{"compound": "RuNiGe2", "space_group": "P4/mmm", "system": "-1.5% biaxial strain in the (001) plane", "method": "SevenNet-0 (machine-learned potential)", "elastic strain energy [meV per atom]": 1.773, "avg. in-plane stress (+ = tension) [GPa]": -1.258}
{"compound": "ordered Sn1.5Ge1.5N4", "space_group": "Pm", "system": "(001) in-plane biaxial strain of -1%", "method": "PET-OMat-S+D3(BJ) (machine-learned potential)", "elastic strain energy [meV per atom]": 1.740, "avg. in-plane stress (+ = tension) [GPa]": -2.037}